- SiO₂(101) surface in the α-cristobalite phase with a silanol number of 4.9 OH/nm² (single silanols), etch step (*CH2)2(*O)SiF + HF(g) + H2O(g) → (*CH2)2SiF2 + *OH + H2O(g) (HF breaking the Si-O back bond, with H2O as the proton's relay; CH2 in place of two of the site's O neighbours), A_cell = 1.63 nm²: r²SCAN+rVV10 length of the new Si-F bond in the product 1.60 Å, length of the new O-H bond in the product 0.96 Å